First-principles data

Compound  Symmetry  Method  Enthalpy of formation [eV/atom]  observed
Li4ZrO4 (lithium orthozirconate)  Cmcm, #63  r2SCAN  -2.6  Li4ZrO4 (phase not stated): formation enthalpy = -567 kcal/mol (single crystal, 298 K)
Hg3Te2Se  Imm2, #44  r2SCAN  -0.2  -
Sc3Rh5Si2  P4/mbm  r2SCAN  -1.1  -
Ti3NbC4  Cmmm, #65  r²SCAN+rVV10  -1.0  -
AlVO4  Cmcm  r2SCAN  -2.8  -
TiPt8  I4/mmm, #139  r2SCAN  -0.5  -
CsLaS2  R-3m  r2SCAN  -2.2  -
NiTiTeO6  P-31c, #163  r²SCAN+U  -1.9  -
La2Bi4O9  C2, #5  r²SCANh  -2.1  -
LiRhGeO4  Imma  HSE06  -1.6  -
Sr4BiNTe  I4mm  r²SCAN+rVV10  -1.3  -
Pb2TiO4  P42/mbc  r2SCAN  -2.2  -
Zn2Sn2SbP3  C2, #5  r²SCAN+rVV10  -0.2  -
Ti4ZnBi2  I4/mcm, #140  r2SCAN  -0.3  -
CsTl4Sb2  Cmmm, #65  r²SCAN+rVV10  -0.2  -
Na2MgGeTe4  I-4, #82  r²SCAN+rVV10  -0.7  -